{"formula": "TS for Hf-O bond breaking by H2O in the Hf(OH)3-OHf(OH)3 cluster model of HfO2, in water", "case": "no further explicit waters, etchant at 1 mol/L, hydrolysis; at this point: Hf-O breaks", "xc": "B3LYP-D4/C-PCM", "Hf(central)–O(leaving) bond length [angstrom]": 3.352, "imaginary frequency magnitude [cm^-1]": 34}
{"formula": "the fourth intermediate in the aqueous cleavage of the Hf-O bond of Hf(OH)3-OHf(OH)3 (a cluster model of HfO2) by H3PO4", "case": "no further explicit waters, etchant at 1 mol/L, a path on which the metal first binds the new group; at this point: with the bond whole and a new group other than water on the metal", "xc": "B3LYP-D4/C-PCM", "Hf(central)–O(leaving) bond length [angstrom]": 2.122}